{"compound": "tantalum disilicide", "space_group": "P6₂22", "system": "vacancy-mediated Mn diffusion, occupying the Ta lattice site, associated with a missing Ta atom", "method": "PBEsol on r2SCAN geometries", "magnetic moment of Mn (in the lowest state) [μB]": 0.0}
{"compound": "tantalum carbide", "space_group": "Fm3̄m", "system": "Mn_Ta defect", "method": "optB86b-vdW on r2SCAN geometries", "magnetic moment of Mn [μB]": 2.67}
{"compound": "GaAs", "space_group": "F-43m", "system": "Mn on Ga's site at the extrinsic stacking fault on (111), charge -1", "method": "r2SCAN (VASP)", "magnetic moment of Mn (on the site nearest the fault plane) [μB]": 4.22, "magnetic moment of Mn (far from the fault) [μB]": 4.22}
{"compound": "copper dialuminide", "space_group": "I4/mcm", "system": "vacancy-mediated Mn diffusion, occupying the Al lattice site, associated with a missing Al atom", "method": "r2SCAN", "magnetic moment of Mn (at the transition state) [μB]": 3.90, "relaxation volume (at the transition state) [Å³]": -1.4, "shortest Mn-Cu distance (at the transition state) [Å]": 2.60, "shortest Mn-Al distance (at the transition state) [Å]": 2.71}
{"compound": "zinc telluride", "space_group": "F4̄3m", "system": "Mn on Zn's site at the intrinsic stacking fault on (111), charge state 0", "method": "r2SCAN", "magnetic moment of Mn (on the site nearest the fault plane) [μB]": 4.52, "magnetic moment of Mn (far from the fault) [μB]": 4.51}
{"compound": "rhodium", "space_group": "Fm3̄m", "system": "Mn on Rh's site at the coherent twin boundary on (111)", "method": "r2SCAN", "magnetic moment of Mn (on the site nearest the fault plane) [μB]": 3.66, "magnetic moment of Mn (far from the fault) [μB]": 3.63}
{"compound": "Cu", "space_group": "Fm-3m", "system": "solute Mn on the (111) surface, unreconstructed, with the B step (close-packed, with a triangular microfacet), on the vicinal (332) surface with terraces 11.7 Å wide, one Mn per 7.6 Å of step, with Mn in place of a top-layer Cu atom at the step's foot", "method": "PBEsol", "magnetic moment of Mn [μB]": 3.5}
{"compound": "HfN", "space_group": "Fm-3m", "system": "Mn migration by the interstitial mechanism", "method": "RPBE on r2SCAN geometries", "magnetic moment of Mn (at the transition state) [μB]": 1.16}
{"compound": "tungsten carbide", "space_group": "P6̄m2", "system": "migration of the Mn interstitial", "method": "optB86b-vdW on r2SCAN geometries", "magnetic moment of Mn (at the transition state) [μB]": 0.0}
{"compound": "zinc selenide", "space_group": "F4̄3m", "system": "Mn on Zn's site at the coherent twin boundary on (111), rotational twin, charge state 0", "method": "r2SCAN", "magnetic moment of Mn (on the site nearest the fault plane) [μB]": 4.50, "magnetic moment of Mn (far from the fault) [μB]": 4.49}
{"compound": "zinc oxide", "space_group": "P6₃mc", "system": "Mn on Zn's site at the I2 stacking fault on (0001), charge state 0", "method": "r2SCAN", "magnetic moment of Mn (on the site nearest the fault plane) [μB]": 4.46, "magnetic moment of Mn (far from the fault) [μB]": 4.47}
{"compound": "CoSi2", "space_group": "Fm-3m", "system": "Mn on Si's site", "method": "optB86b-vdW on r2SCAN geometries", "magnetic moment of Mn [μB]": 1.80}
{"compound": "ditantalum nitride", "space_group": "P3̄1m", "system": "vacancy-mediated Mn diffusion, occupying the Ta lattice site, associated with a missing Ta atom", "method": "PBEsol on r2SCAN geometries", "magnetic moment of Mn (in the lowest state) [μB]": 2.44}
{"compound": "ruthenium", "space_group": "P6₃/mmc", "system": "Mn on Ru's site at the coherent twin boundary on (10-11)", "method": "r2SCAN", "magnetic moment of Mn (on the tighter site in the fault plane) [μB]": 2.96, "magnetic moment of Mn (far from the fault) [μB]": 3.11}
{"compound": "TiC", "space_group": "Fm-3m", "system": "Mn on C's site", "method": "RPBE on r2SCAN geometries", "magnetic moment of Mn [μB]": 1.66}
{"compound": "indium arsenide", "space_group": "F4̄3m", "system": "Mn on In's site at the coherent twin boundary on (111), rotational twin, charge state -1", "method": "r2SCAN", "magnetic moment of Mn (on the site nearest the fault plane) [μB]": 4.43, "magnetic moment of Mn (far from the fault) [μB]": 4.42}